a mean-field microkinetic model on r2SCAN+rVV10//rev-vdW-DF2 (worse than guessing on published processes) gives thermal ALD of Rh on Rh(111) using Rh(CH2CHCH2)(CO)2 and CH3CH(CH3)OH (doses: 10 Pa for 2 s then 100 Pa for 10 s, with 5 s purges) (remark: this model missed its lab check; the model has no sink for the precursor's carbon, so any that stays limits growth; the slab's lower magnetic state isn't used; no growth of Rh, with solid C favoured; that may be false, as this functional puts deposition too far uphill) a net Rh growth per cycle (200 °C) of 0.074 atoms/nm².
a mean-field microkinetic model on optB88-vdW//rev-vdW-DF2 (worse than guessing on published processes) predicts that thermal ALD of RhSi on Si-terminated MnP-type RhSi(011) (axes b < a < c) from Rh(acac)(CO)2, then SiCl4, then H2 (doses: 10 Pa for 2 s then 100 Pa for 10 s then 100 Pa for 10 s, with 5 s purges, acac: acetylacetonate) (remark: this model missed its lab check; growth from the precursor alone may be false; the precursor already loosens a ligand as it lands; the model has no sink for the precursor's carbon, so any that stays limits growth; no growth of RhSi, with solid SiO2 favoured; that may be false, as this functional puts deposition too far uphill) has a net Rh growth per cycle (200 °C) of 0.00 atoms/nm² and a net Si growth per cycle (200 °C) of 0.00 atoms/nm².